Relaxed structures from a DFT study of tricarbonyl(1,3-cyclohexadiene)ruthenium adsorbed on α-cristobalite SiO2(101) with 4.9 single silanols per nm²

They can include metastable forms and reference structures, such as a clean host or a free molecule. Learned potentials proposed many of the starting structures, and made any amorphous part.

A slab (C9H24O67RuSi32), relaxed in r2SCAN+rVV10 with the first 40 atoms held:
133
Lattice="12.8567 0 0 -2.0524 12.6918 0 0 0 29" pbc="T T F"
H 7.08 2.814 5
H 3.353 5.987 5
H -0.375 9.16 5
H 8.755 12.333 5
H 1.73 0.184 5.474
H 10.859 3.357 5.474
H 7.132 6.53 5.474
H 3.405 9.703 5.474
O 5.86 1.102 6.332
O 2.133 4.275 6.332
O 11.262 7.448 6.332
O 7.535 10.621 6.332
Si 6.589 2.542 6.355
Si 2.862 5.715 6.355
Si -0.866 8.888 6.355
Si 8.264 12.061 6.355
Si 2.254 0.294 6.843
O 9.267 0.518 6.773
Si 11.383 3.467 6.843
O 5.539 3.691 6.773
Si 7.656 6.64 6.843
O 1.812 6.864 6.773
Si 3.929 9.813 6.843
O 10.941 10.037 6.773
O 0 2.816 6.898
O 9.129 5.989 6.898
O 5.402 9.162 6.898
O 1.675 12.335 6.898
Si 5.232 0.017 7.345
O 2.383 1.84 7.29
Si 1.505 3.19 7.345
O 11.512 5.013 7.29
Si 10.634 6.363 7.345
O 7.785 8.186 7.29
Si 6.907 9.536 7.345
O 4.058 11.358 7.29
O 7.806 2.577 7.414
O 4.078 5.75 7.414
O 0.351 8.923 7.414
O 9.48 12.096 7.414
Si 5.373 4.891 7.849
Si 1.653 8.067 7.847
Si 9.104 1.719 7.855
O 10.408 2.672 7.865
O 6.681 5.841 7.867
O 2.954 9.023 7.863
Si 10.78 11.238 7.855
O -0.774 12.193 7.863
O 5.274 0.661 8.819
O 1.513 3.823 8.83
O 10.665 6.973 8.839
O 6.93 10.181 8.823
O 5.129 4.317 9.339
O 1.476 7.497 9.347
O 8.898 1.161 9.358
O 10.597 10.665 9.355
Si 4.592 0.395 10.248
O 5.525 8.462 10.206
O 1.748 11.674 10.201
O 0.073 2.159 10.261
Si 0.857 3.576 10.282
O 9.231 5.304 10.28
Si 10.019 6.72 10.293
Si 6.275 9.9 10.267
O 3.57 1.598 10.573
O -0.148 4.786 10.64
O 9 7.932 10.616
O 5.236 11.08 10.633
Si 9.372 1.34 10.898
Si 5.638 4.484 10.864
Si 1.96 7.718 10.874
Si 11.07 10.869 10.893
O 7.105 3.836 11.016
O 10.848 0.731 11.108
O 3.43 7.099 11.125
O -0.308 10.269 11.135
O 9.468 2.894 11.334
O 5.781 6.04 11.277
O 2.083 9.281 11.26
O -1.684 12.433 11.281
O 5.74 0.396 11.384
Si 12.386 1.117 11.386
O 2.033 3.577 11.396
Si 8.621 4.27 11.367
O 11.17 6.733 11.428
Si 4.988 7.445 11.356
O 7.44 9.918 11.389
Si 1.238 10.653 11.359
Si 3.341 2.696 11.741
O 8.334 0.521 11.833
O 4.608 3.702 11.84
Si -0.332 5.919 11.793
O 0.907 6.955 11.823
Si 8.764 9.062 11.754
O 10.029 10.066 11.835
Si 5.005 12.226 11.758
O 8.747 5.028 12.8
O 5.214 8.154 12.803
O 1.473 11.365 12.81
O 12.537 1.793 12.857
O 3.025 1.94 13.146
H 2.381 11.328 13.147
H 3.292 1.015 13.222
H 0.577 1.877 13.205
H 3.118 5.479 13.211
H 6.114 8.13 13.157
O 8.415 8.349 13.175
O 4.623 11.553 13.19
O -0.411 5.261 13.268
H 11.957 4.438 13.36
H 8.852 7.51 13.358
H 8.144 4.756 13.503
H 5.109 10.776 13.486
H 2.696 7.847 14.017
C 2.764 5.674 14.215
O 6.541 4.627 14.623
C 2.518 6.993 14.66
H 2.998 3.672 14.947
C 5.658 5.221 15.073
C 2.652 4.663 15.223
H 0.609 4.273 15.692
Ru 4.189 6.163 15.811
C 5.14 7.822 15.872
O 5.665 8.843 15.864
C 2.178 7.113 16.045
C 1.488 4.7 16.189
H 0.183 6.43 16.356
H 2.143 8.12 16.447
C 1.196 6.134 16.651
H 1.708 4.054 17.041
C 4.304 5.599 17.637
H 1.237 6.206 17.739
O 4.304 5.245 18.726

A slab (C9H24O67RuSi32), relaxed in r2SCAN+rVV10 with the first 40 atoms held:
133
Lattice="12.8567 0 0 -2.0524 12.6918 0 0 0 29" pbc="T T F"
H 7.08 2.814 5
H 3.353 5.987 5
H -0.375 9.16 5
H 8.755 12.333 5
H 1.73 0.184 5.474
H 10.859 3.357 5.474
H 7.132 6.53 5.474
H 3.405 9.703 5.474
O 5.86 1.102 6.332
O 2.133 4.275 6.332
O 11.262 7.448 6.332
O 7.535 10.621 6.332
Si 6.589 2.542 6.355
Si 2.862 5.715 6.355
Si -0.866 8.888 6.355
Si 8.264 12.061 6.355
Si 2.254 0.294 6.843
O 9.267 0.518 6.773
Si 11.383 3.467 6.843
O 5.539 3.691 6.773
Si 7.656 6.64 6.843
O 1.812 6.864 6.773
Si 3.929 9.813 6.843
O 10.941 10.037 6.773
O 0 2.816 6.898
O 9.129 5.989 6.898
O 5.402 9.162 6.898
O 1.675 12.335 6.898
Si 5.232 0.017 7.345
O 2.383 1.84 7.29
Si 1.505 3.19 7.345
O 11.512 5.013 7.29
Si 10.634 6.363 7.345
O 7.785 8.186 7.29
Si 6.907 9.536 7.345
O 4.058 11.358 7.29
O 7.806 2.577 7.414
O 4.078 5.75 7.414
O 0.351 8.923 7.414
O 9.48 12.096 7.414
Si 10.782 11.239 7.848
Si 9.105 1.717 7.853
O 10.406 2.674 7.864
Si 5.378 4.893 7.856
O 6.681 5.847 7.864
Si 1.647 8.066 7.851
O 2.955 9.015 7.865
O -0.774 12.196 7.862
O 5.284 0.662 8.818
O 1.524 3.828 8.826
O 10.63 7.001 8.828
O 6.93 10.146 8.84
O 8.911 1.13 9.346
O 1.409 7.511 9.348
O 10.604 10.66 9.341
O 5.192 4.343 9.367
Si 4.598 0.382 10.242
O 0.019 2.189 10.225
O 1.794 11.64 10.193
Si 0.842 3.583 10.264
O 9.183 5.355 10.274
Si 9.976 6.772 10.283
O 5.48 8.487 10.276
Si 6.282 9.897 10.294
O 3.545 1.565 10.551
O -0.142 4.808 10.615
O 8.971 7.981 10.645
O 5.262 11.112 10.62
Si 9.383 1.342 10.882
Si 5.641 4.505 10.917
Si 1.918 7.691 10.874
Si 11.087 10.899 10.867
O 3.384 7.042 11.024
O 10.852 0.727 11.134
O -0.299 10.283 11.117
O 9.495 2.911 11.241
O 7.119 3.91 11.166
O -1.642 12.472 11.213
O 2.066 9.248 11.289
O 5.744 0.413 11.386
Si 12.395 1.13 11.361
O 2.002 3.544 11.393
Si 8.671 4.292 11.388
O 5.724 6.056 11.377
O 11.154 6.78 11.388
Si 4.902 7.449 11.38
O 7.429 9.914 11.43
Si 1.25 10.638 11.354
Si 3.317 2.665 11.718
O 8.327 0.569 11.836
O 4.592 3.658 11.817
Si -0.387 5.928 11.762
O 0.887 6.918 11.849
Si 8.795 9.114 11.802
O 10.028 10.155 11.821
Si 5.018 12.245 11.751
O -0.241 1.79 12.833
O 5.034 8.199 12.82
O 1.473 11.386 12.793
O 8.875 4.919 12.875
H 3.212 0.921 13.11
O 3.02 1.87 13.113
H 0.661 1.753 13.176
H 9.787 5.065 13.162
O -0.754 5.227 13.182
H 2.371 11.333 13.151
O 4.663 11.537 13.175
O 8.734 8.485 13.283
H 5.047 10.667 13.334
H -0.272 4.435 13.439
H 5.449 7.718 13.543
H 8.211 7.7 13.467
H 5.618 1.907 13.607
H 7.85 3.031 14.045
O 2.927 4.679 14.315
C 5.978 2.06 14.616
O 6.741 6.661 14.657
C 3.943 4.415 14.776
C 7.225 2.682 14.857
C 6.351 5.632 15.018
H 4.165 1.493 15.614
Ru 5.617 3.99 15.602
C 5.189 1.809 15.785
C 7.506 2.972 16.228
H 8.37 3.599 16.42
H 6.001 0.165 16.878
C 5.857 1.242 17.019
H 8.016 1.199 17.301
C 7.203 1.934 17.287
C 5.152 4.428 17.404
H 5.189 1.353 17.875
H 7.204 2.409 18.27
O 4.913 4.639 18.503
